Simulation summary

HoNbO4 in C2/c, at 600 K / DFT-r2SCAN / phonon frequency at 50% of cumulative κ$_{lat}$ (grain size 100 nm) 83 cm-1 / phonon frequency at 90% of cumulative κ$_{lat}$ (grain size 100 nm) 411 cm-1
tetragonal bismuth oxyiodide / r2SCAN + SOC / intrinsic electrical conductivity divided by the relaxation time at 900 K 0.0017 ×10¹⁸ per Ω m s
Sc$_2$TeS$_2$ in Immm / r2SCAN and r2SCAN+rVV10 / highest polar LO phonon frequency 416 cm-1
ordered W$_{0.5}$Mo$_{0.5}$S$_2$ in Amm2, 4f core orbital of tungsten, reference: tungsten, in space group 229 / DFT-r2SCAN / binding energy relative to the valence band maximum 32.23 eV / shift in binding energy 0.83 eV / initial-state term of the binding energy shift ΔE$_B$ 0.57 eV / BE shift due to core-hole screening 0.27 eV
ordered Sr$_{0.2}$Ca$_{0.8}$Te in I4/mmm / r2SCAN+rVV10 / per-axis rms displacement of Sr atoms from equilibrium at 0 K 0.043 Å / per-axis rms displacement of Ca atoms from equilibrium at 0 K 0.055 Å / per-axis rms displacement of Te atoms from equilibrium at 0 K 0.041 Å
defect chalcopyrite mercury thiogallate in I$\bar{4}$ / DFT-r2SCAN / ε$_s$ 11.2
BiGa$_3$B$_4$O$_{12}$ in R32, conduction electrons / r2SCAN + SOC / thermoelectric power (TEP) at 600 K with doping of 1e+18 per cubic centimetre -771 μV/K / thermoelectric power (TEP) at 600 K with doping of 1e+19 per cubic centimetre -573 μV/K / thermoelectric power (TEP) at 600 K with doping of 1e+20 per cubic centimetre -374 μV/K / thermoelectric power (TEP) at 600 K with doping of 1e+21 per cubic centimetre -173 μV/K
MoWBa$_2$O$_8$ in I$\bar{4}$ / DFT-r2SCAN / electron Fröhlich coupling constant 6.20 / hole polaron coupling constant (Froehlich alpha) 7.85 / average LO phonon energy 39 meV
ZnCa$_2$O$_3$ in Cmc2$_1$ / DFT-r2SCAN / refractive index n$_a$ (E ∥ a) 1.849 / index of refraction for b-polarized light 1.834 / refractive index for light polarized along the c axis 1.854
SnAl$_2$O$_4$ in Ama2 / DFT-r2SCAN / Kurtz–Perry effective second-harmonic generation coefficient d$_{KP}$ 1.59 pm/V / d$_{max}$ for E(2ω) ∥ E(ω) 2.76 pm/V / Miller's rule coefficient Δ 0.106 pm/V
MnZrSe3 in C2/m, at 300 K / DFT-r2SCAN / median phonon MFP for thermal transport 19 nm / median group velocity of heat-carrying phonons 2.0 km s⁻¹ / median lifetime of the phonons responsible for heat conduction 9.4 ps
Ba3SrO4 in Pm-3m, holes / HSE06 + SOC / (PF/τ)_max (300 K) 26 ×10¹⁰ W/(m K² s) / (PF/τ)_max (600 K) 65 ×10¹⁰ W/(m K² s) / (PF/τ)_max (900 K) 100 ×10¹⁰ W/(m K² s)
VO$_2$F (vanadium dioxyfluoride) in Pnma, p-type conduction / r2SCAN + SOC / thermoelectric power (TEP) at 600 K with doping of 1e+18 per cubic centimetre 780 μV/K / thermoelectric power (TEP) at 600 K with doping of 1e+19 per cubic centimetre 581 μV/K / thermoelectric power (TEP) at 600 K with doping of 1e+20 per cubic centimetre 383 μV/K / thermoelectric power (TEP) at 600 K with doping of 1e+21 per cubic centimetre 187 μV/K
InZnAsSe in R3m, conduction electrons / HSE06 + SOC / thermoelectric power (TEP) at 600 K with doping of 1e+18 per cubic centimetre -274 μV/K / thermoelectric power (TEP) at 600 K with doping of 1e+19 per cubic centimetre -112 μV/K
NdAsO$_4$ (neodymium arsenate) in I4$_1$/a, conduction electrons / DFT-HSE06 / thermoelectric power (TEP) at 600 K with doping of 1e+18 per cubic centimetre -689 μV/K / thermoelectric power (TEP) at 600 K with doping of 1e+19 per cubic centimetre -492 μV/K / thermoelectric power (TEP) at 600 K with doping of 1e+20 per cubic centimetre -308 μV/K / thermoelectric power (TEP) at 600 K with doping of 1e+21 per cubic centimetre -145 μV/K
Ag$_2$Li$_3$Ge$_3$ in Pn$\bar{3}$m, conduction electrons / r2SCAN + SOC (remark: The undoped crystal's own electrons and holes change the coefficient by 10 μV/K or more up to 10²¹ per cm³ at 300 K, up to 10²¹ at 600 K and up to 10²¹ at 900 K, and the second set's often at heavier doping and lower temperature too. Those values hang on the overlap, and on giving electrons and holes the same relaxation time. r2SCAN can close a real gap. HSE06 gives these bands no gap) / thermoelectric power (TEP) at 300 K with doping of 1e+18 per cubic centimetre -22 μV/K / thermoelectric power (TEP) at 300 K with doping of 1e+19 per cubic centimetre -22 μV/K / thermoelectric power (TEP) at 300 K with doping of 1e+20 per cubic centimetre -22 μV/K / thermoelectric power (TEP) at 300 K with doping of 1e+21 per cubic centimetre -14 μV/K
TlPd$_5$P in P4/mmm / DFT-r2SCAN / a-axis plasma energy 3.0 eV / plasma frequency ω$_p$ along c 3.7 eV
LaRu2PN in Cmcm / DFT-r2SCAN / λ 0.85 / share of the total EPC constant due to the three lowest-frequency phonon branches 26 % / critical temperature for superconductivity 8.2 K / T$_c$^aniso 8.6 K / McMillan T$_c$ 8.9 K / critical temperature T$_c$ estimated with the Allen–Dynes equation 9.4 K
InCuPr in P$\bar{6}$2m / DFT-r2SCAN / rate of change of the top mode's frequency with pressure 5.0 cm-1/GPa / −∂ln ν/∂ln V for the topmost phonon mode 2.20 / smallest Gruneisen parameter of phonon modes at 50 cm-1 and above 1.4 / bulk modulus B 72 GPa
Sn$_6$SiO$_8$ in P6$_3$mc, conduction electrons / r2SCAN + SOC / thermoelectric power (TEP) at 900 K with doping of 1e+18 per cubic centimetre -648 μV/K / thermoelectric power (TEP) at 900 K with doping of 1e+19 per cubic centimetre -450 μV/K / thermoelectric power (TEP) at 900 K with doping of 1e+20 per cubic centimetre -254 μV/K / thermoelectric power (TEP) at 900 K with doping of 1e+21 per cubic centimetre -70 μV/K
post-titanite CaGe$_2$O$_5$ / DFT-r2SCAN / u$_{rms}$(Ca) along a at 298 K 0.073 Å / rms displacement u$_{rms}$ of Ca along [010] at T = 298 K 0.063 Å / rms displacement of Ca along c at 298 K 0.071 Å / u$_{rms}$(Ge) along a at 298 K 0.059 Å / rms displacement u$_{rms}$ of Ge along [010] at T = 298 K 0.053 Å / rms displacement of Ge along c at 298 K 0.052 Å
NiSnO$_3$ (nickel stannate) in R$\bar{3}$, at 300 K / r2SCAN+U / κ$_L$ 14 W m⁻¹ K⁻¹ / isotopically pure lattice thermal conductivity 14 W m⁻¹ K⁻¹ / lattice thermal conductivity including grain-boundary scattering (100 nm grains) 6.8 W m⁻¹ K⁻¹ / lattice contribution to the thermal diffusivity 4.9 mm²/s / ρc_v 2.84 MJ/(m³ K) / heat-capacity-weighted phonon–phonon linewidth in per cent of frequency 1.4
τ-Ni$_{20}$Ti$_3$B$_6$ / DFT-r2SCAN / plasma frequency ω$_p$ 2.6 eV / Fermi-surface rms of the electron group velocity 0.18 ×10⁶ m/s / Allen–Dynes logarithmically averaged phonon energy 27 meV / coupling-weighted RMS phonon energy 35 meV / Eliashberg function moment 2∫ω α²F(ω) dω 380 meV² / median phonon energy weighted by α²F(ω)/ω 25 meV
Ge$_2$Ta$_2$O$_{12}$S in Cc / DFT-r2SCAN (remark: signs depend on the cell's orientation) / piezoelectric stress coefficient e$_{11}$ 0.36 C/m² / piezoelectric stress coefficient e$_{12}$ 0.06 C/m² / piezoelectric stress coefficient e$_{13}$ -0.03 C/m² / piezoelectric stress coefficient e$_{15}$ -0.02 C/m² / piezoelectric stress coefficient e$_{24}$ 0.24 C/m² / piezoelectric stress coefficient e$_{26}$ 0.14 C/m²